First-principles data

[r2SCAN+rVV10] Cu3Au(111) on polar orthorhombic hafnia-structured ZrO2(110) (remark: this method failed a lab check: a work of adhesion's change between two substrates): interfacial work of separation = 1.25 J m⁻², work of adhesion (capped at twice the metal surface energy) = 1.25 J m⁻², wetting angle = 103 degrees
[r²SCAN] a-Y0.7Ge0.3O1.65 on a GaN substrate (remark: a learned potential made the glass): dielectric film density = 4.659 g/cm^3, ε_inf (insulator) = 3.392
[r²SCAN] W_Ti substitutional defect at the C54 TiSi2(010)/Si(001) interface, 1.35×10¹⁴ per cm² (remark: the contact is strongly strained; an idealized interface; this method failed its lab check): energy of an interstitial in Si away from the interface, relative to the main interface site = 3.99 eV, substitutional impurity energy on the Ti site in the second atomic layer of C54-TiSi2, relative to the main interface site = 0.00 eV, E(Ti site, 3rd atomic layer of C54-TiSi2) − E(main interface site) = 0.45 eV, energy relative to the main interface site (in place of Ti, in the fourth atomic layer of C54-TiSi2) = 0.27 eV, E_bulk − E_interface for a substitutional dopant on the Ti site of C54-TiSi2, with E_interface taken at the main interface site = -0.09 eV
[r2SCAN+rVV10] Re(10-11) deposited on Ta3N5(110) (remark: this method failed a lab check: work of separation): interfacial work of separation = 3.02 J m⁻²